| crystal | case | theory | remark | binding energy E_b of the tantalum 4f7/2 level with respect to the Fermi energy after calibration to one experimental line [eV] |
|---|---|---|---|---|
| clean, distorted cubic TaN(100) surface | surface Ta atom (bonded to 5 N, and to N of the adsorbate; 0.1 Å below the adsorbate-free surface's top heavy atom) beside intact adsorbed N2O, θ = 0.65 nm⁻² | RPBE ΔSCF on r2SCAN+rVV10 geometries | its lab check passed, but had no case like this; the thin slab distorts; the surface is metastable, as it has a lower form; the slab is probably too thin, so it may be 0.4 eV off; its calibration, in a metal, may not carry over; at best metastable, as a reacted form is lower | 24.12 |